According to MS2, WHfS3Se (space group P3m1, trigonal) has a DOS near E_F (about ±0.2 eV) of 0.248 states/eV per atom. According to DFT-PBEsol, Fe7Al2 (space group P-3m1, trigonal) has a DOS near E_F (about ±0.2 eV) of 0.886 states/eV per atom, a spin polarisation near the Fermi level of -16.94 % and a largest atomic spin magnetic moment of 2.314 Bohr magnetons. At the TM level, CoPt2Si6 (space group P-3m1, trigonal) shows a DOS near E_F (about ±0.2 eV) of 0.175 states/eV per atom. At the r2SCAN+SOC level, NiCuTe (space group F-43m) (-1% biaxial strain in the (001) plane) shows a DOS near E_F (about ±0.2 eV) of 0.515 states/eV per atom, a Fermi-surface average of v_F of 5.892 10⁵ m/s, a total energy per atom referenced to zero strain of 0.912 meV per atom and an average in-plane stress (tensile positive) of -0.802 GPa. According to TASK, ScCuGe (space group P-62m, hexagonal) has a DOS near E_F (about ±0.2 eV) of 0.128 states/eV per atom. At the DFT-PBEsol level, InGaTe (space group P3m1, trigonal) (under uniaxial strain of +2% in the [0001] direction, other dimensions fixed) shows a DOS near E_F (about ±0.2 eV) of 0.335 states/eV per atom, a Fermi-surface average of v_F of 8.816 10⁵ m/s, a total energy per atom referenced to zero strain of 1.847 meV per atom and a σ (uniaxial, tension positive) of 1.100 GPa. According to HSE12, In4GeS3 (space group I4/mmm, tetragonal) (under uniaxial strain of +2% in the [100] direction, other dimensions fixed) has a DOS near E_F (about ±0.2 eV) of 0.216 states/eV per atom, a total energy per atom referenced to zero strain of 2.929 meV per atom and a σ (uniaxial, tension positive) of 1.998 GPa. According to DFT (LDA), 1T-PdSe2 (+1% [0001] uniaxial strain) has a DOS near E_F (about ±0.2 eV) of 0.410 states/eV per atom, a Fermi-surface average of v_F of 5.891 10⁵ m/s, a total energy per atom referenced to zero strain of 0.416 meV per atom and a σ (uniaxial, tension positive) of 0.691 GPa. At the DFT-HSE06 level, Ca2Pt2Ga (space group Immm, orthorhombic) shows a DOS near E_F (about ±0.2 eV) of 0.329 states/eV per atom, an arithmetic mean of the Voigt and Reuss shear moduli of 38.38 GPa, a Young's modulus (Voigt–Reuss–Hill average) of 99.71 GPa, an isotropic Poisson ratio (VRH) of 0.299, a longitudinal acoustic velocity (polycrystalline average) of 3.994 km/s and a transverse acoustic velocity v_T in polycrystalline form of 2.138 km/s. At the LDA (VWN) level, VSe2 (space group P63/mmc) (on the lattice of VS2) shows a DOS near E_F (about ±0.2 eV) of 0.994 states/eV per atom and a largest atomic spin magnetic moment of 0.001 Bohr magnetons. According to DFT-PBEsol, CaCdAg4 (space group F-43m) has a DOS near E_F (about ±0.2 eV) of 0.515 states/eV per atom, an arithmetic mean of the Voigt and Reuss shear moduli of 27.24 GPa, a Young's modulus (Voigt–Reuss–Hill average) of 73.41 GPa, an elastic stiffness coefficient c11 of 106.2 GPa, an elastic stiffness coefficient c12 of 67.10 GPa and an elastic stiffness coefficient c44 of 34.04 GPa. According to DFT-HSE06, MgCdHgMnO4 (space group Cm) (on the lattice of MgCdHgZnO4) has a DOS near E_F (about ±0.2 eV) of 0.070 states/eV per atom, a spin polarisation near the Fermi level of 74.93 % and a largest atomic spin magnetic moment of 4.105 Bohr magnetons. According to DFT-PBEsol, PbGeTe4 (space group I422, tetragonal) (+1% biaxial strain in (001), no Poisson relaxation) has a DOS near E_F (about ±0.2 eV) of 0.213 states/eV per atom. According to DFT-PBEsol, CaAuSb (space group P6_3mc, hexagonal) has a DOS near E_F (about ±0.2 eV) of 0.062 states/eV per atom, an arithmetic mean of the Voigt and Reuss shear moduli of 32.68 GPa, a Young's modulus (Voigt–Reuss–Hill average) of 83.77 GPa, an elastic stiffness coefficient c11 of 131.9 GPa, an elastic stiffness coefficient c12 of 72.14 GPa and an elastic stiffness coefficient c13 of 39.11 GPa. According to r2SCAN+rVV10, Nb2RuAg (space group P4/mmm, tetragonal) has a DOS near E_F (about ±0.2 eV) of 0.772 states/eV per atom and a Fermi-surface average of v_F of 5.034 10⁵ m/s. According to rMS-RPBEl, Ba2TaS2Se2 (space group I4/mmm, tetragonal) has a DOS near E_F (about ±0.2 eV) of 0.506 states/eV per atom. According to DFT-r2SCAN, Hf2ZrCN2 (space group I4mm, tetragonal) has a DOS near E_F (about ±0.2 eV) of 0.234 states/eV per atom, a Drude plasma energy ħω_p averaged over directions of 6.650 eV, an in-plane Drude plasma frequency of 7.360 eV, an intraband plasma frequency ω_p (E ∥ c) of 4.933 eV, a directionally averaged resistivity–mean free path product of 10.53 10⁻¹⁶ Ω m² and a resistivity–mean free path product in the basal plane of 8.748 10⁻¹⁶ Ω m². At the DFT-r2SCAN level, ordered Sn0.375Ge0.625 (space group P-4m2, tetragonal) (biaxially strained by +1.5% in the (110) plane) shows a DOS near E_F (about ±0.2 eV) of 0.035 states/eV per atom, a total energy per atom referenced to zero strain of 3.756 meV per atom and an average in-plane stress (tensile positive) of 1.451 GPa. At the DFT-PBEsol level, HfNbRuZn (space group I4/mmm, tetragonal) shows a DOS near E_F (about ±0.2 eV) of 0.737 states/eV per atom. According to DFT-r2SCAN, TiN (space group P6_3/mmc, hexagonal) (relaxed from the NiAs structure type) has a DOS near E_F (about ±0.2 eV) of 0.380 states/eV per atom, a Fermi-surface average of v_F of 4.528 10⁵ m/s, a Drude plasma energy ħω_p averaged over directions of 4.628 eV, an in-plane Drude plasma frequency of 3.610 eV, an intraband plasma frequency ω_p (E ∥ c) of 6.180 eV and a directionally averaged resistivity–mean free path product of 11.15 10⁻¹⁶ Ω m². When TiN (Fm-3m) is measured, the plasma energy is 7 eV. At the OFR2 level, VNi (space group P2_1/m, monoclinic) (+0.8% [010] uniaxial strain) shows a DOS near E_F (about ±0.2 eV) of 1.215 states/eV per atom, a Fermi-surface average of v_F of 2.497 10⁵ m/s, a total energy per atom referenced to zero strain of 0.810 meV per atom and a σ (uniaxial, tension positive) of 2.498 GPa. At the HSEsol level, MoV (space group Pm-3m, cubic) shows a DOS near E_F (about ±0.2 eV) of 0.522 states/eV per atom and a Fermi-surface average of v_F of 8.342 10⁵ m/s. According to r2SCAN+SOC, HfPSe (space group Immm) has a DOS near E_F (about ±0.2 eV) of 0.154 states/eV per atom. According to SCAN, SrMgAl4 (space group P6/mmm, hexagonal) (-1% [11-20] uniaxial strain) has a DOS near E_F (about ±0.2 eV) of 0.420 states/eV per atom.